| Formula | System | Theory | Remark | ⁷¹Ga QCC (C_Q) [MHz] | EFG tensor asymmetry |
|---|---|---|---|---|---|
| amorphous InGaZnO4 generated with a cooling rate of 3 K/ps | Ga atom (bonded to 4 O; 3.24 Å from the defect) at an O vacancy (charge 0; the missing O was bonded to 1 In, 1 Ga and 2 Zn; nearest metals Zn at 1.4 Å, Zn at 1.7 Å, In at 2.3 Å, Ga at 2.7 Å and Ga at 3.1 Å) | r2SCAN meta-GGA | such values missed their lab check; a learned potential made the glass; includes a lasting rearrangement of the glass | 3.5 | 0.71 |